Simulation summary

Within PET-OMat-S (machine-learned potential), the (010) surface of HfTi4N5 in Immm (6.4 Å film) is found to have a surface energy of 1.10 J/m².
an Y3Sc7(010) slab in C2/m (9.4-Å-thick slab) was studied in r2SCAN+rVV10, where its surface energy equals 1.25 J/m².
Within PBEsol, a Ti5Pd3(110) slab in P4/mmm (4.1-Å-thick slab) is found to have a surface energy of 2.07 J/m².
The (110) surface of IrCoCuAl in F-43m (8.2 Å film) was studied in HSE03 (remark: doubtful: it includes the strain energy of another functional's geometry), where its surface energy equals 1.67 J/m².
a MgCd4Se5(100) slab in I-4 (19.1-Å-thick slab) was studied in PET-OMat-S (machine-learned potential), where its surface energy equals 0.54 J/m².
a MgLaNi2Si2(11-20) slab in P-3m1 (6.1-Å-thick slab) was studied in HSE06 (remark: doubtful: it includes the strain energy of another functional's geometry), where its surface energy equals 1.39 J/m².
Within PET-OMat-S (machine-learned potential), the (110) surface of Nb3Ir4Zn in P4/mmm (6.1 Å film) is found to have a surface energy of 2.36 J/m².
Within LDA, the (110) surface of TiFeCuAl in F-43m (12.4 Å film) (remark: doubtful: it includes the strain energy of another functional's geometry) is found to have a surface energy of 2.25 J/m².